DFT results

| formula | symmetry | functional | result |
|---|---|---|---|
| In₃Ca₂Si₂ | No. 12 | DFT-r2SCAN | color coordinate L* 82; color coordinate a* 0.00; CIE 1976 b* coordinate 0.00; chroma (C*_ab) 0.00 |
| LaCa₃Te₄ | No. 65 | r2SCAN+rVV10 | product of resistivity and electron mean free path along the least favourable axis 40.6 ×10⁻¹⁶ Ω m² |
| PbAgCsF₆ | No. 149 | DFT-r2SCAN | conduction-band effective mass 1.10 m_e |
| NaHIBr | No. 8 | r2SCAN+rVV10 | Br-site V_zz 30.0 ×10²¹ V/m²; Br-site field-gradient asymmetry parameter 0.08; Br quadrupolar coupling constant C_Q (absolute value) 224 MHz; highest zero-field quadrupole resonance frequency of the Br nuclei 112 MHz |